Computed values

compound  symmetry  system  theory  remark  isotropic hyperfine constant a(²⁹Si) [MHz]  A<sub>dip</sub>(²⁹Si) (A∥ = A<sub>iso</sub> + 2A_dip) [MHz]
diamond cubic Si  -  (Co<sub>i</sub>–Al<sub>Si</sub>) defect complex, charge 0, spin 1, about C3v symmetry, nucleus: Si with 4 Si at 2.36 to 2.39 Å and 1 Co at 2.77 Å, 2.77 Å from the atom with the most spin, mean of 3 alike  DD-PBE0 on HSE06 geometries  the isotropic part lacks core polarization  -10.7  -1.07
α-quartz SiO<sub>2</sub>  P3<sub>2</sub>21, trigonal  Cu<sub>Si</sub>, charge 0, spin 3/2, about C2 symmetry, nucleus: Si with 4 O at 1.61 Å, 5.84 Å from the atom with the most spin, mean of 2 alike  r2SCAN on HSE06 geometries  the isotropic part lacks core polarization  -0.57  -0.17